Simulation summary

* RbPtGe<sub>2</sub>Sb [I4mm]: r²SCAN+rVV10 theoretical energy gap 0.00 eV
* (310)-oriented NaCa<sub>4</sub>HO<sub>4</sub> surface [I4/m]: r²SCAN+rVV10 E<sub>surf</sub> 0.81 J/m^2